{"formula": "first intermediate in the aqueous cleavage of the Ta-N bond of TaO(OH)2-NHTaO(OH)2 (a cluster model of the oxidised surface of a nitride of Ta) by H2O2 (keeping its O-O bond)", "case": "3 further explicit waters, etchant at 1 mol/L, a path on which the metal first binds the new group; at this point: with the bond whole and a new group other than water on the metal", "xc": "ωB97M-V/SMD//B3LYP-D4", "WBI(Ta–N_leaving)": 0.40, "central Ta atomic charge (IAO) [e]": 1.89, "q_IAO(leaving N) [e]": -0.96}